First-principles data

α-cristobalite silicon dioxide(100) in P4₁2₁2, 10.2 Å film
functional: DFT-LDA
theoretical band gap E_g: 2.22 eV
experiment: bulk SiO2 (phase not stated): band gap = 9.0 eV (indirect)

B₂S₂Te, V_S⁰ in a sheet, 35-atom cell
functional: DFT (PBE)
remark: doubtful
WF: 3.89 eV

karrooite (magnesium dititanate) in Cmcm, (001)-oriented surface, 15.0 Å film
functional: DFT (PBE)
theoretical band gap E_g: 2.19 eV
experiment: bulk MgTi2O5 (Cmcm): band gap = 3.6 eV (298 K)

rock-salt cadmium(II) oxide(001), 4.7 Å film
functional: r2SCAN+rVV10
theoretical direct band gap: 1.859 eV
experiment: bulk CdO (Fm-3m): smallest direct gap = 2.28 eV

zinc-blende Si₀.₅Ge₀.₅
functional: GFN1-xTB (tight binding)
cell volume per atom: 23.1 Å3/atom

NiAs-type vanadium phosphide
functional: MACE-MPA-0 (machine-learned potential)
formation enthalpy: -0.82 eV per atom
experiment: formation enthalpy = -255.2 kJ/mol (298 K, relative to red phosphorus)

ZnLi, thin (111)-oriented layer, about 11 Å thick
functional: DFT-LDA
WF: 2.94 eV

GeSi2N4 in Pm, neutral Ge vacancy (site 2 of 2), 28-atom cell
functional: HSE06 hybrid DFT
theoretical widest gap in the density of states around E_F: 2.310 eV
theoretical occupied-unoccupied gap: 0.000 eV
net magnetic moment of the simulation cell (spin only): 4 μ_B
largest atomic spin magnetic moment: 0.664 μ_B

Be3Cu in C2/m
functional: DFT-LDA
theoretical band gap E_g: 0.00 eV

L10 FeNi(101) in P4/mmm, 6.1 Å film
functional: EAM (force field)
γ_surf: 1.76 J/m^2

1T-PtSSe, isolated sheet, 1 layer
functional: optB88-vdW
formation enthalpy: -0.34 eV per atom

Cu3Au-type Pt₃Ti, Ni_Pt, 1 in 24
functional: MACE-MPA-0 (machine-learned potential)
substitution energy E_sub: 0.40 eV

K2BrI in P4/mmm, (110) surface, 11.9 Å film
functional: DFT (PBE)
γ_surf: 0.12 J/m^2

Zr₂CN(112̄0) in R3̄m, 9.9 Å film
functional: DFT (PBE)
⟨d_NN⟩: 2.226 Å
separation of the film's two opposite outermost atomic planes: 8.155 Å
smallest interatomic separation: 2.176 Å

C54 TiSi2 in Fddd, neutral Si vacancy, 36-atom cell, Si-rich
functional: r2SCAN meta-GGA
remark: doubtful: it includes the strain energy of another functional's geometry
energy of formation: 2.38 eV

beta-Si3N4 in P63/m, (0001) surface, 7.3 Å film
functional: PBE0@PBE
theoretical band gap E_g: 4.01 eV
experiment: bulk Si3N4 (amorphous): band gap = 5.0 eV (298 K)